Calculations on an H atom (neighbours Zn at 1.62 Å (which has 3 O), Zn at 1.72 Å (4 O); nearest O at 2.89 and 3.06 Å) at an O vacancy holding two H (charge +2; as one H on metal and a hydroxyl; the missing O was bonded to 3 Zn; nearest metals Zn at 1.8 Å, Zn at 2.2 Å, Zn at 2.5 Å, Zn at 3.2 Å and In at 3.7 Å) in amorphous InGaZnO4 quenched at 270 K/ps with LAK on r2SCAN geometries (remark: such values missed their lab check, which had only other elements; a learned potential made the glass) yield a ²H quadrupole coupling C_Q (eQV_zz/h) of 0.065 MHz and an EFG tensor asymmetry of 0.46.